scalar-relativistic r²SCAN gives a pair of neutral Zn and Ru atoms in vacuum (lowest electronic state found, classical scattering by the repulsive part of the potential, Zn striking Ru at rest, by laboratory energy) (remark: not checked against measurements) a −(1/N)(dE/dx)_n at E = 165 eV of 322 eV Å², a −(1/N)(dE/dx)_n at E = 494 eV of 607 eV Å², a −(1/N)(dE/dx)_n at E = 1647 eV of 1120 eV Å² and a −(1/N)(dE/dx)_n at E = 4941 eV of 1830 eV Å².